Simulation summary

At the DFT-PBEsol level, BaPbCu4O6 (C2/m) (remark: doubtful: the cell and its end members may not have kept one structure) shows an alloy formation enthalpy from the Cmmm parent compounds BaCu2O3 and PbCu2O3 of -0.918 meV/atom.